crystal  symmetry  case  functional  remark  substitution energy E$_{sub}$ [eV]
PdPtNi$_2$Ge$_2$  No. 99  Cu on the Pd site (Cu$_{Pd}$), substituted fraction x = 1/4  hybrid DFT (HSE06)  -  1.66
Ga$_2$Al$_2$PAs$_3$  No. 38  In on the Al site (In$_{Al}$) (next to 2 As and 2 P), substituted fraction x = 1/8  WC  doubtful: it includes the strain energy of another functional's geometry  0.61
CaMnRuSi$_2$  No. 119  Ge on the Si site (Ge$_{Si}$), substituted fraction x = 1/10  DFT-PBEsol  -  0.33
Na$_2$BSO$_4$F$_3$  No. 2  Pb on the Na site (Pb$_{Na}$) (next to 3 F and 3 O), substituted fraction x = 1/8  PET-OMat-S (machine-learned potential)  -  2.83
titanite-type CaGe2O5  C2/c  Ta substituting for Ge (6-fold site), 1 in 8  DFT-PBEsol  -  -2.59
MgYbGa4  P-6m2  Sr substituting for Yb, 1 in 6  r2SCAN-L  doubtful: it includes the strain energy of another functional's geometry  0.85
2H-YCuO$_2$  -  Ge on the Cu site (Ge$_{Cu}$), substituted fraction x = 1/8  DFT (r2SCAN)  -  0.91
rock-salt ZnO  -  Nb on the Zn site (Nb$_{Zn}$), substituted fraction x = 1/16  hybrid DFT (HSE06)  doubtful: it includes the strain energy of another functional's geometry  0.99
Ca$_2$PtGe$_3$  No. 191  Ga on the Ge site (Ga$_{Ge}$), substituted fraction x = 1/12  DFT (r2SCAN)  -  0.09
YAu2Si2  I4/mmm  As substituting for Si, 1 in 10  DFT-PBEsol  -  0.60
zinc-blende ZnPo  -  Ga on the Zn site (Ga$_{Zn}$), substituted fraction x = 1/16  DFT (r2SCAN)  doubtful: the k-mesh, or the interpolation on it, may be too coarse  0.74
Hf3Zr5N8  R-3m  Bi substituting for Zr (site 3 of 3), 1 in 10  hybrid DFT (HSE06)  -  7.91
Hf$_3$Si  No. 223  Ta on the Hf site (Ta$_{Hf}$), substituted fraction x = 1/24  r2SCAN+SOC  doubtful: it includes the strain energy of another functional's geometry  0.12
AlB2-type YB$_2$  No. 191  F on the B site (F$_{B}$), substituted fraction x = 1/36  DFT (r2SCAN)  -  -1.30
Sc$_4$GeAsTe$_2$  No. 10  Sn on the As site (Sn$_{As}$), substituted fraction x = 1/4  DFT (r2SCAN)  -  2.19
zinc-blende ZnS  F-43m  Bi substituting for S, 1 in 16  BEEF-vdW  -  3.92
ordered Sn$_{0.125}$Ge$_{0.625}$Si$_{0.25}$  No. 25  Pb on the Sn site (Pb$_{Sn}$), substituted fraction x = 1/4  PET-OMat-S (machine-learned potential)  -  0.66
Sn4S6SeTe  Cm  In substituting for Sn (next to 5 S and 1 Te), 1 in 8  r2SCAN+rVV10  doubtful: it includes the strain energy of another functional's geometry  0.20
Ti3Ag2  I4/mmm  Pb substituting for Ag, 1 in 18  DFT (LDA)  doubtful: it includes the strain energy of another functional's geometry  0.13
B20 NiSi  P213  Hf substituting for Ni, 1 in 16  DFT (r2SCAN)  -  0.86
Ba2MgUO6  Fm-3m  Sr substituting for Ba, 1 in 8  r2SCAN+D4  -  0.30
WC-type ZrTe  -  Ca on the Zr site (Ca$_{Zr}$), substituted fraction x = 1/18  DFT-PBEsol  -  0.15
V3Ru5  Pbam  Hf substituting for V (8-fold site), 1 in 12  DFT-PBEsol  -  0.39
TiCo2Pt  P42/mmc  Zr substituting for Ti, 1 in 8  DFT (r2SCAN)  doubtful: it includes the strain energy of another functional's geometry  0.23